With optB88-vdW//rev-vdW-DF2, we obtain for NH2 adsorbed on the Rh(111) surface precovered with 9.9 × 10^14 CO/cm² (simulation cell of 1.01 nm² in the surface plane) (remark: the same calculation in rev-vdW-DF2 missed its lab check on clean surfaces) a formation energy referenced to gas-phase NH3 and H2 of -0.18 eV and an E_ads − E_ads(clean surface), positive if weaker of 0.31 eV.

With r²SCAN+rVV10//rev-vdW-DF2, we obtain for the CH2 adsorbate on the Mo(110) slab with a pre-existing adlayer of 2.3 Cp rings/nm² (simulation cell of 1.75 nm² in the surface plane) (remark: the same calculation in rev-vdW-DF2 missed its lab check on clean surfaces) a formation energy referenced to gas-phase CH4 and H2 of 0.20 eV.

With DD-PBE0, we obtain for fluorine interstitial defect in amorphous In-Ga-Zn oxide of metal composition In:Ga:Zn = 2:1:2 (site where it relaxes to a fluoride ion in the -1 charge state, F coordinated to two Zn (1.94, 2.15 Å) and one In (2.36 Å), Fermi level at the CBM, referenced to ½F2) (remark: a learned potential made the glass; not checked against measurements; one site in one model; includes a lasting rearrangement of the glass) an energy required to form the defect in charge state -1 of -3.65 eV.

With HISS, we obtain for nitrogen interstitial near the heterointerface of an amorphous Al2O3 film on amorphous InGaZn4O7 (1.7 Å into the amorphous InGaZn4O7 from interface 1, bonded to 1 Al + 2 O at charge +3, bonded to 1 O + 3 Zn at charge -1, Fermi level at the VBM of amorphous InGaZn4O7, against N2 molecules) (remark: one site in one model; not checked against measurements) a formation energy of the 0 charge state of 3.82 eV and a formation energy of the -1 charge state of 7.10 eV.

With DD-PBE0, we obtain for hydrogen interstitial defect in amorphous In-Hf-Zn oxide of metal composition In:Hf:Zn = 3:1:2 (averaged across sites, EF at the CBM, relative to half the H2 energy) (remark: a learned potential made the glass; not checked against measurements; some of its traps are shallow in r2SCAN, and may ionise in a larger cell) an energy required to form the defect in charge state -1 of 0.05 eV.

With HSE06 (relaxed in HSE06), we obtain for F_O in a-InGaZnO4 (O site with d(O–Ga) = 1.83 Å and d(O–Zn) = 1.93, 1.96 Å in the defect-free cell, εF at CBM, μ = ½E(F2) and ½E(O2)) (remark: a learned potential made the glass; not checked against measurements; one site in one model; includes a lasting rearrangement of the glass) an energy required to form the defect in charge state +1 of -1.34 eV.

Calculations on interstitial Cl in amorphous In-Ga oxide (In:Ga = 1:1) (at a site where it rests at charge -1 as a chloride ion, with Cl bonded to In at 2.46 Å, In at 2.66 Å, Fermi level at the conduction band minimum, against ½Cl2) with DD-PBE0 (remark: a learned potential made the glass; not checked against measurements; one site in one model) yield an energy required to form the defect in charge state -1 of -0.42 eV.

With r²SCAN, we obtain for O_i near the SiO2/4H-SiC interface, polar (0001) and (000-1) faces (0.6 Å into the amorphous SiO2 from interface 2, the C face, (000-1), of 4H-SiC against SiO2, bonded to 2 Si at charge 0, bonded to 2 Si at charge -2, Fermi level at the VBM of 4H-SiC, against O2 molecules) (remark: one site in one model; includes a wider rearrangement of the stack; its rebonding leaves an atom further out short of a bond; the defect moves or rebonds away from this site; not checked against measurements) a formation energy of the -1 charge state of 0.16 eV.

With HISS, we obtain for interstitial H near the SiO2/Al0.25Ga0.75N interfaces on both polar faces (3.6 Å into a-SiO2, interface 2 = N-face (000-1) Al0.25Ga0.75N in contact with SiO2, 1 O bonding in the +1 charge state, 1 Ga bonding in the -1 charge state, Fermi energy at the Al0.25Ga0.75N VBM, H2 molecules as reference) (remark: one site in one model; not checked against measurements) a formation energy of the +1 charge state of -3.59 eV.

With optB88-vdW//rev-vdW-DF2, we obtain for CH3N(CH2)CH2CH(CH3)O adsorbate on Al/Cu-terminated θ-phase CuAl2(101) (remark: the same calculation in rev-vdW-DF2 missed its lab check; the surface itself rearranges) a reaction energy of formation from gaseous CH4, NH3, H2O and H2 of 2.91 eV.

With optB88-vdW//rev-vdW-DF2, we obtain for Al(C2H5)3F adsorbed on the ZrAl3(110) surface, D0₂₃ structure, Al-terminated (remark: the same calculation in rev-vdW-DF2 missed its lab check) a formation energy ΔEf with respect to solid aluminum and gaseous CH4, HF and H2 of 0.73 eV.

Calculations on WO adsorbed on Si-terminated tetragonal WSi2(112) precovered with 16.9 Si per nm² (1.24 nm² cell) with r²SCAN+rVV10//rev-vdW-DF2 (remark: the same calculation in rev-vdW-DF2 missed its lab check on clean surfaces; the surface itself rearranges; the layer rearranges into a lower form than its reference) yield a reaction energy of formation from solid tungsten, gaseous H2O and gaseous H2 of -0.09 eV and an E_ads − E_ads(clean surface), positive if weaker of 0.28 eV.

With HSE06, we obtain for Ga-for-Si substitution near the SiO2/Si3N4 interface (1.1 Å into the amorphous SiO2 from interface 2, at a site bonded to 1 N + 3 O, Fermi level at the VBM of amorphous Si3N4, against α-Ga and Si) (remark: one site in one model; a hybrid's energy for a metal is a doubtful reference; not checked against measurements) a formation energy of the 0 charge state of 4.41 eV and a formation energy of the -1 charge state of 4.54 eV.

Calculations on oxygen interstitial near the heterointerface of an amorphous HfO2 film on amorphous SiO2 (amorphous HfO2 layer, 5.3 Å away from interface 1, bonded to 2 oxygen when the charge is +2 and to 3 hafnium when it is -2, Fermi level at the top of the valence band of amorphous HfO2, with respect to O2 molecules) with HISS (remark: one site in one model; not checked against measurements) yield a formation energy of the +2 charge state of -2.31 eV, a formation energy of the +1 charge state of -0.35 eV and a formation energy of the -1 charge state of 4.00 eV.

Calculations on CH3CCHC(CH3)O adsorbed on the Co/Si-terminated CoSi2(110) surface with r²SCAN+rVV10//rev-vdW-DF2 (remark: the same calculation in rev-vdW-DF2 missed its lab check) yield a ΔE_form with CH4, H2O and H2 gases as the energy reference of 3.98 eV.

With HISS, we obtain for Zn on Si's site near the interface of amorphous SiO2 on amorphous InGaZnO4 (5.3 Å into the amorphous SiO2 from interface 1, at a site bonded to 4 O, Fermi level at the VBM of amorphous InGaZnO4, against hcp Zn and Si) (remark: one site in one model; a hybrid's energy for a metal is a doubtful reference; not checked against measurements) a formation energy of the 0 charge state of 9.25 eV, a formation energy of the -1 charge state of 12.51 eV and a formation energy of the -2 charge state of 15.41 eV.